At the GGA-PBE level, Cr₄MgS₈ (R3m) shows a cell volume per atom of 18.3 Å^3/atom. According to r2SCAN meta-GGA, Ru₂Si (Pnma) ((100)-plane biaxial strain: +1%) has a D(E) averaged from about 0.4 eV below to about 0.4 eV above EF of 0.750 states/eV per atom, a total energy per atom referenced to zero strain of 3.985 meV/atom and an average in-plane stress (tensile positive) of 4.806 GPa. At the PET-MAD-S 1.6 (machine-learned potential) level, AlAuGe₂O₆ (Pmm2) (pressurized to 5 GPa) shows a cell volume per atom of 10.6 Å^3/atom. At the MACE-MPA-0 (machine-learned potential) level, PbHgRh₂Li₄ (R3m) shows a c44 of 15.89 GPa, a Voigt-Reuss-Hill Poisson ratio ν_VRH of 0.382, a speed of sound (longitudinal, polycrystalline) of 3.304 km s⁻¹, a transverse sound velocity vt of the polycrystalline aggregate of 1.446 km s⁻¹ and an elastic-constant Debye temperature TD of 191.7 K. According to r2SCAN+D3(BJ), an isolated sheet of bismuth sulfide has an electron affinity χ of 5.19 eV. According to MACE-MPA-0 (machine-learned potential), Pb3ZrTi2O9 (Cmm2) has a bulk modulus of 68 GPa. According to DFT-LDA, SnZrHfS₆ (P3m1) ((0001)-plane biaxial strain: +2%) has an electron band mass of 0.55 m_e. At the PET-OMAD-S (machine-learned potential) level, Ti₂GeSi₃ (P2/c) ((001)-plane biaxial strain: +1%) shows a total energy per atom referenced to zero strain of 2.384 meV/atom and an average in-plane stress (tensile positive) of 2.634 GPa. At the r2SCAN meta-GGA level, cobalt (I4/mmm) (remark: doubtful: it relaxed to a cell whose proportions differ from the given one's by over 8%) shows a D(E) averaged from about 0.2 eV below to about 0.2 eV above EF of 0.936 states/eV per atom, an average electron speed at the Fermi level of 5.002 10⁵ m/s, a spin polarisation near the Fermi level of -71.74 % and a maximum local spin moment of 2.069 Bohr magnetons. Measurements on Co (P63/mmc) find an ordered moment of 1.72 μB (for Co, 0 K, neutron diffraction). At the MACE-MPA-0 (machine-learned potential) level, Ti₃SrO₆ (P4/mmm) (remark: without LO-TO splitting) shows a maximum zone-center phonon frequency (no LO-TO splitting) of 722 cm^-1. According to r2SCAN meta-GGA, Sn4S2SeTe (C2/m) has a computed Eg of 0.00 eV. According to GGA-PBE, RbCsCl₂ (P3̄m1) has a shear modulus (VRH average) of 6.51 GPa, a Young's modulus E in the Hill approximation of 16.69 GPa, a c11 of 19.20 GPa, a c12 of 9.38 GPa and a c13 of 7.58 GPa.